Computed values

We ran r²SCAN+rVV10 on monoclinic In₂Ga₇Te₉ (C2/m) and found that its net spin moment is 0.00 μB per atom.
When orthorhombic Cs₂TiO₃ (cesium metatitanate) (Cmcm) is calculated with hybrid DFT (HSE06), the theoretical bandgap is 5.08 eV.
We ran DFT (r2SCAN) on ZnScGaO4 (P2/m) and found that its volume per atom is 11.3 Å³ per atom.
We ran DFT (r2SCAN) on the (1 1 0) facet of tetragonal Zn₂₆PdO₂₇ (I4/mmm) and found that its surface formation energy is 0.78 J/m2.
When hexagonal ZrN (zirconium(III) nitride) (P6₃/mmc) is calculated with DFT (r2SCAN), the mass per unit volume is 7.25 g/cm^3, the E_compound − E_competing phases is 59 meV/atom, the atomization energy per atom is 7.13 eV/atom and the DOS(EF) is 0.25 per eV per atom. Measurements on ZrN (NaCl type, Fm-3m) find a cohesive energy of 7.48 eV per atom. Measurements on ZrN (rocksalt, Fm-3m) find a density of 7.3 g/cm³ (X-ray density).
When trigonal Y₇Ni₄Sb₃Te₆ (P31m) is calculated with r²SCAN+rVV10, the shear modulus G is 32 GPa and the E-modulus is 80 GPa.
When L12 hafnium trialuminide (Pm3̄m) is calculated with DFT (PBEsol), the volume per atom is 16.7 Å³ per atom.
When tetragonal Fe₂PtAl₂ (I4/mmm) is calculated with DFT (r2SCAN), the mass per unit volume is 9.14 g/cm^3, the atomization energy per atom is 4.99 eV/atom and the DOS(EF) is 0.489 per eV per atom.
When the (001) surface of SnIr2Te2S (P21/c) is calculated with DFT (r2SCAN) (remark: on (001), next to Ir), the Ea(CH₄* dissociation, r2SCAN) is 0.40 eV, the DFT-r2SCAN reaction barrier for CH₄ dissociation starting from the free molecule and clean surface is 0.27 eV and the ETS for CH₄ dissociation in r2SCAN is 0.27 eV.
When monoclinic Lu₂Hf₃ (P2₁/m) is calculated with DFT (r2SCAN), the volume per atom is 24.4 Å³ per atom.
We ran DFT (r2SCAN) on monoclinic ScGaO₃ (C2/m) and found that its optical dielectric constant is 3.85, its lowest optical phonon frequency at Γ is 95 cm-1 and its highest optical phonon frequency for q → 0 including the nonanalytic term is 798 cm-1.
We ran DFT (r2SCAN) on the (0 1 0) facet of wurtz-stannite Cu₂CdSiS₄ and found that its ionization energy is 5.29 eV.
We ran DFT (r2SCAN) on monoclinic RhAuIn₂ (P2₁) and found that its volume per atom is 18.4 Å³ per atom.
When the (101̄0) facet of trigonal BiAlTeO₆ (P312) is calculated with DFT (r2SCAN), the surface formation energy is 1.06 J/m2.
We ran DFT (r2SCAN) on Pr2Ti2O7 (Fd-3m) (remark: 4f moments left out) and found that its net spin moment is 0.00 μB per atom.
When tetragonal Sr₂FeTiO₆ (I4/m) is calculated with DFT (r2SCAN), the E_form is -2.83 eV/atom.
We ran HSE06 with spin-orbit coupling where it matters, over all directions on tetragonal Ba₄Sn₃O₁₀ (I4/mmm) and found that its electron band mass is 0.35 mₑ.
We ran DFT (r2SCAN) on trigonal SrAl₄O₆ (P3̄1c) and found that its volume per atom is 11.7 Å³ per atom.
We ran DFT (r2SCAN) on the (2 1 0) facet of cubic Ba₄Ir₃Si₂₀ (Pm3̄n) and found that its surface formation energy is 0.91 J/m2.
We ran DFT (r2SCAN) on monoclinic Li₂₃Nb₈O₃₂ (Cm) and found that its shear modulus G is 52 GPa and its E-modulus is 132 GPa.
When Cs4RbCuO3 (C2/m) is calculated with DFT (r2SCAN), the net spin moment is 0.00 μB per atom.
We ran DFT (r2SCAN) on orthorhombic Zr₂GeSiSe₂ (Immm) and found that its shear modulus G is 66 GPa and its E-modulus is 165 GPa.
We ran hybrid DFT (HSE06) on orthorhombic NaLi₁₀Ca₄NbSi₄S₂₀ (I222) and found that its theoretical minimum direct band gap is 2.63 eV and its theoretical electronic band gap Eg with SOC included is 2.47 eV.
When trigonal Ag (metallic silver) (P3̄m1) is calculated with DFT (LDA), the E_form is 0.10 eV/atom.